compound, symmetry, system, method, average DOS within approximately ±0.2 eV of the Fermi level [states/eV per atom]
C2MoSc, No. 194, "(11-20) surface, 4.7 Å slab", DFT (r2SCAN), 0.506